Calculated properties

compound	symmetry	system	method	remark	result
NiSn<sub>2</sub>U<sub>2</sub>Zn	P-6m2, no. 187	+2% biaxial strain in the (0001) plane	DFT (PBEsol)	doubtful: the result may have an error that comes from the set-up or the analysis	highest spin moment of any atom 2.064 μ_B
Cl<sub>6</sub>CrMgRb	P312, no. 149	spins alternating (0001) planes	r2SCAN meta-GGA	-	highest spin moment of any atom 2.948 μ_B; energy difference ΔE relative to the ferromagnetically initialised solution 0.01 meV per Cr atom